CH3CHOH adsorbed on the Mo(110) surface with 2.3 preadsorbed EtCp ligands per nm², 1.75 nm² cell / rev-vdW-DF2 / shortest adsorbate-to-substrate C–Mo bond distance: 2.27 Å / shortest adsorbate-to-substrate H–Mo bond distance: 2.04 Å / shortest adsorbate-to-substrate O–Mo bond distance: 2.29 Å / r_max(C–H), adsorbate-internal bonds: 1.15 Å / intramolecular C–C bond length of the adsorbed species: 1.53 Å / C–O bond distance in the adsorbate: 1.50 Å